| Crystal | Symmetry | Case | Functional | Result |
|---|---|---|---|---|
| NiMn2Si | #216 | - | DFT (r2SCAN) | formation energy -0.30 eV per atom |
| TlLi5O4 | #137 | - | DFT (r2SCAN) | net magnetic moment 0.00 μB per atom |
| PbSn2O6 | P42/mnm | (110) surface | DFT (r2SCAN) | surface energy 1.17 J/m² |
| lead titanate | #148 | - | hybrid DFT (HSE06) | computed band gap 3.16 eV |